Simulation summary

Ga3Zn2Ca [Immm, orthorhombic] | DFT-r2SCAN | DOS(E_F): 0.34 per eV per atom
CoFe6V [P4/mmm, tetragonal] | DFT-r2SCAN | DOS(E_F): 0.36 per eV per atom
Zr6BiSb [Pm-3] | DFT-r2SCAN | DOS(E_F): 1.35 per eV per atom
Zn3Cu4Ni [C2/m, monoclinic] | DFT-r2SCAN | DOS(E_F): 0.31 per eV per atom